* Ga2GeO5 (Pnnm, No. 58): hybrid DFT (HSE06) (remark: doubtful: it includes the strain energy of another functional's geometry) heat of formation -1.87 eV/atom
* Ti3Pt2NiGe3 (P3m1, No. 156): SOGGA (remark: doubtful: it includes the strain energy of another functional's geometry) heat of formation -0.81 eV/atom
* Ta2WMoS8 (P-6m2, No. 187): DFT (r2SCAN) (remark: doubtful: it includes the strain energy of another functional's geometry) heat of formation -1.05 eV/atom
* SnMoSe3Te (Pm, No. 6), freestanding sheet, 1-layer: r2SCAN+rVV10 heat of formation -0.14 eV/atom
* Sc4RhCu2Ga (R-3m, No. 166): DFT (PBEsol) heat of formation -0.57 eV/atom
* Hf2ZrTl6Ga3 (Fmmm): DFT (PBEsol) heat of formation -0.01 eV/atom
* Pb6STe5 (P-3m1, No. 164): DFT (r2SCAN) heat of formation -0.53 eV/atom
* Ta2MoN3 (Pmc21): hybrid DFT (HSE06) (remark: doubtful: it includes the strain energy of another functional's geometry) heat of formation -0.85 eV/atom
* Pd6Ag2B (Fm-3m, No. 225): PET-OMat-S (machine-learned potential) heat of formation -0.20 eV/atom
* Zr3NbPd2 (P4/mmm, No. 123): DFT (PBEsol) heat of formation -0.41 eV/atom
* In6Al3GaP4As6 (Pm, No. 6): DFT (r2SCAN) heat of formation -0.44 eV/atom
* HgIn2PbI3Cl (Cm, No. 8): DFT (PBEsol) heat of formation -0.64 eV/atom
* Hf3ZrNi6 (Cm): DFT (PBEsol) heat of formation -0.43 eV/atom
* NiAg2Zn5 (I4/mmm): hybrid DFT (HSE06) (remark: doubtful: it includes the strain energy of another functional's geometry) heat of formation -0.10 eV/atom
* Cr12Pd3Rh (Fm-3, No. 202): MS1 heat of formation 0.37 eV/atom
* GaAl4As4Sb (I-4m2, No. 119): DFT (r2SCAN) heat of formation -0.50 eV/atom
* Ti3Co2RuSi3 (Amm2, No. 38): SevenNet-0 (machine-learned potential) heat of formation -0.85 eV/atom
* TaSn2Se6 (C2/m, No. 12): HSE06+D3(BJ) (remark: doubtful: it includes the strain energy of another functional's geometry) heat of formation -0.53 eV/atom
* VIr2TeSe5 (Cm, No. 8): N12 (remark: doubtful: it includes the strain energy of another functional's geometry) heat of formation -0.29 eV/atom
* Lu6IrO12 (R-3, No. 148): DFT (PBEsol) heat of formation -3.02 eV/atom
* PdNi3GeSi (P3m1, No. 156): DFT (PBEsol) heat of formation -0.46 eV/atom
* TaSbO5 (Pmc2_1, No. 26): MACE-MPA-0+D3(BJ) (machine-learned potential) (remark: doubtful) heat of formation -2.22 eV/atom
* IrCuZnGa (I-4m2, No. 119): DFT (PBEsol) heat of formation -0.24 eV/atom
* BaIr2As2 (I4/mmm, No. 139): DFT (PBEsol) heat of formation -0.65 eV/atom
* In6NSb2PAs2 (Cm): PET-MAD-S 1.6 (machine-learned potential) heat of formation -0.16 eV/atom
* HfZr3Ti2N4 (Cm): DFT (r2SCAN) heat of formation -1.68 eV/atom
* Mg4SiGeO8 (P3m1): DFT (r2SCAN) heat of formation -2.75 eV/atom
* AgBi2O3F (P2_1/m, No. 11): hybrid DFT (HSE06) heat of formation -1.14 eV/atom
* Sn3S4Se2 (R3, No. 146), freestanding sheet, 1-layer: rVV10 heat of formation -0.33 eV/atom
* SrCaPb4Sn2Te8 (I4/mmm, No. 139): DFT (r2SCAN) heat of formation -0.80 eV/atom
* TaNb2O6 (P4_2/mnm, No. 136): hybrid DFT (HSE06) (remark: doubtful: it includes the strain energy of another functional's geometry) heat of formation -2.65 eV/atom
* Hf3Cr2FeAu3Si6 (F222, No. 22): DFT (r2SCAN) heat of formation -0.24 eV/atom